First-principles data

| Crystal | System | Functional | Remark | Participation of the named motion in the band [%] |
|---|---|---|---|---|
| SiO₂(101) (α-cristobalite, 4.9 single silanols/nm²) | band of the rock of CH3 bonded to N (the 3rd highest in wavenumber of 4 such; 5 modes per cell) at the reacting site after the step O-SiMe3* + SiH(NMe2)3 → O-SiH(NMe2)2* + SiMe3(NMe2) (earlier: SiMe3(NMe2) binds at O-H and loses NMe2 as HNMe2), A_cell = 1.6 nm² | r²SCAN+rVV10 | the product may have lower forms | 76 |
| clean monoclinic ZrO₂(1̄11) surface | band of the rock of CH3 bonded to N (mixed with the antisymmetric N-C stretch of CH3 bonded to N; the 2nd highest in wavenumber of 3 such; 3 modes per cell) at the reacting site after the step SiMe3(NMe2) → SiMe3* + NMe2*, A_cell = 1.3 nm² | r²SCAN+rVV10 | the product may have lower forms | 72 |